Calculations on CH$_3$OH* → CH$_3$* + OH* on CH$_2$CHCH$_2$-precovered Mo(110) (2.7 CH$_2$CHCH$_2$/nm²) (cell cross-section 1.12 nm^2) with RPBE//rev-vdW-DF2 (remark: only an estimate, as no saddle converged) yield an activation barrier from the adsorbed reactant of 0.90 eV, a reverse activation barrier from the separately adsorbed products of 2.27 eV and an energy of the transition state less that on the clean surface, both relative to the gas of -0.05 eV.
Calculations on splitting of AlH(CH$_3$)Cl* into AlHCl* + CH$_3$* on the mixed aluminum/ruthenium-terminated RuAl(110) surface with rev-vdW-DF2 (remark: this method missed its lab check; only an estimate, as no saddle converged) yield an activation barrier from the adsorbed reactant of 0.24 eV and an energy of the transition state relative to the gas-phase reactant of -2.67 eV.
With RPBE//rev-vdW-DF2, we obtain for the bond scission of adsorbed HCOOH that gives CHOH* and O* on rhodium (100) an activation barrier from the adsorbed reactant of 1.16 eV and an energy of the transition state relative to the gas-phase reactant of 0.99 eV.
With rev-vdW-DF2, we obtain for CH$_3$CCH* → CH$_3$CC* + H* on η2-CuAl(001) (Al/Cu-terminated, axis convention b < c < a) (remark: this method missed its lab check) an activation barrier from the adsorbed reactant of 1.57 eV and an energy of the transition state relative to the gas-phase reactant of -0.37 eV.
Calculations on CH$_3$CH$_2$OH* → CH$_3$CHOH* + H* on EtCp-precovered Ir(111) (1.9 EtCp/nm²) (cell cross-section 1.61 nm^2) with RPBE//rev-vdW-DF2 yield an activation barrier from the adsorbed reactant of 0.82 eV and a reverse activation barrier from the separately adsorbed products of 0.92 eV.
Calculations on the reaction POF3* → PF2O* + F* on Pt(111) with RPBE//rev-vdW-DF2 (remark: the saddle is mainly another motion than the bond's breaking; the reactant is unbound in this method, so this means little) yield an activation barrier from the adsorbed reactant of 1.16 eV.
Calculations on CH$_3$C(CH)CH$_3$(ads) → CH$_3$C(C)CH$_3$(ads) + H(ads) on Al-terminated D023-ZrAl$_3$(110) with optB88-vdW//rev-vdW-DF2 (remark: the same calculation in rev-vdW-DF2 missed its lab check) yield an activation barrier from the adsorbed reactant of 0.90 eV.
With optB88-vdW//rev-vdW-DF2, we obtain for the reaction Hf(MeCp)2(CH3)* → Hf(MeCp)(CH3)* + (MeCp)* on Hf/N-terminated HfN(100) (remark: the same calculation in rev-vdW-DF2 missed its lab check; DFT didn't follow the whole path) an activation barrier from the adsorbed reactant of 0.84 eV.
Calculations on the elementary step Si$_2$Cl$_6$* → 2 SiCl$_3$* on a C54-TiSi$_2$(111) slab with Si termination and 8.8 CH$_3$/nm² precoverage (cell cross-section 1.36 nm^2) with rev-vdW-DF2 (remark: this method missed its lab check on clean surfaces' barriers; the surface itself rearranges; the layer rearranges into a higher form than its reference, and a lower one may exist; may include a further rebuilding of the surface; only an estimate, as no saddle converged) yield an activation barrier from the adsorbed reactant of 4.34 eV and an energy of the transition state relative to the gas-phase reactant of 3.92 eV.
Calculations on the reaction Co(tmeda)Cl2* → Co(tmeda)Cl* + Cl* on Co/Si-terminated CoSi(100) precovered with 14.1 Si per nm² (1.56 nm² cell, tmeda: tetramethylethylenediamine) with RPBE//rev-vdW-DF2 (remark: the surface itself rearranges; an adsorbed state may be short-lived; the top lies below the separated reactants or products) yield an activation barrier from the adsorbed reactant of -0.10 eV.
With RPBE//rev-vdW-DF2, we obtain for the dissociation of adsorbed TaCl$_5$ into adsorbed TaCl$_4$ and Cl on the H-covered, Si-terminated TaSi$_2$(10$\bar{1}$2) surface (13.8 H nm⁻²) (cell cross-section 1.53 nm^2) (remark: the surface itself rearranges; the reactant is unbound in this method, so this means little) an activation barrier from the adsorbed reactant of 1.13 eV.
Calculations on the reaction Ru(acac)2(CO)2* → Ru(acac)(CO)2* + acac* on Ru(10-15) (acac: acetylacetonate) with r2SCAN+rVV10//rev-vdW-DF2 (remark: the same calculation in rev-vdW-DF2 missed its lab check; the barrier may be far too high, as the path may not begin at the reactant's lowest pose; DFT didn't follow the whole path) yield an activation barrier from the adsorbed reactant of 0.12 eV.
Calculations on Ta(CH$_3$O)$_2$(NH$_2$)* → Ta(CH$_3$O)(NH$_2$)* + CH$_3$O* on TaN(10$\bar{1}$1) (ε phase, N-term.) with r2SCAN+rVV10//rev-vdW-DF2 (remark: the same calculation in rev-vdW-DF2 missed its lab check) yield an activation barrier from the adsorbed reactant of 0.53 eV.
With optB88-vdW//rev-vdW-DF2, we obtain for the reaction Co(CO)2(NO)* → Co(CO)2* + NO* on Co/Si-terminated CoSi2(110) (remark: the same calculation in rev-vdW-DF2 missed its lab check) an activation barrier from the adsorbed reactant of 0.63 eV.
Calculations on the reaction dmap* → CH3CHCH2N(CH3)CH3* + O* on Al/Cu-terminated θ-CuAl2(101) (dmap: 1-dimethylamino-2-propoxide) with optB88-vdW//rev-vdW-DF2 (remark: the same calculation in rev-vdW-DF2 missed its lab check; the barrier may be too low, as DFT didn't follow the whole path) yield an activation barrier from the adsorbed reactant of 1.12 eV.
With r2SCAN+rVV10//rev-vdW-DF2, we obtain for the reaction Sc(MeCp)3* → Sc(cyclo[C(CH2)CHCHCHCH])(MeCp)2* + H* on Al/Sc-terminated Al3Sc(111) precovered with 15.3 Al per nm² (2.03 nm² cell) (remark: the same calculation in rev-vdW-DF2 missed its lab check on clean surfaces' barriers; the surface itself rearranges) an activation barrier from the adsorbed reactant of 1.14 eV and an energy of the transition state relative to the gas-phase reactant of -0.14 eV.